First-principles data

At the HSE06-D3(BJ)//r²SCAN+rVV10 level, the reaction O-SiH2I* + H → O-SiHI* + H2 (hydrogen abstraction by a radical; following O-H* + SiH2I2 → O-SiH2I* + HI; the grafted Si is bonded to one O of the surface) on α-cristobalite SiO2(101) with 4.9 single silanols per nm² (1.63 nm² cell) shows a calculated HOMO–LUMO gap of the thin slab before reaction (including surface states) of 6.28 eV, an E_HOMO (slab, vs. vacuum, before reaction) of -7.59 eV, a lowest unoccupied orbital energy of the unreacted slab on the vacuum scale of -1.31 eV, a calculated E_LUMO − E_HOMO of the thin slab after the step (surface states counted, any volatile product removed) of 2.74 eV, a vacuum-referenced highest occupied level of the reacted slab once any volatile product has desorbed of -6.10 eV and an E_LUMO of the reacted slab vs. vacuum (any gas-phase product removed) of -3.36 eV.
At the HSE06-D3(BJ)//r²SCAN+rVV10 level, the etch step (*O)2(*SiH)SiH + HCl(g) → (*O)(*SiH)SiHCl + *OH (HCl breaking the Si-O back bond; O inserted in two of its back bonds) on (2×1)-reconstructed Si(100) surface with each dimer atom capped by a single H (1.18 nm² supercell) (remark: its k-points omit Γ, so the gap may be too wide) shows a calculated HOMO–LUMO gap of the thin slab before the step, including surface states of 2.23 eV, a HOMO level of the slab before the etch step (E_vac = 0) of -5.53 eV, a slab conduction band minimum (CBM) including surface states, relative to vacuum, before reaction of -3.29 eV and a calculated energy gap E_g of the thin slab with its surface states after reaction, before product desorption of 2.28 eV.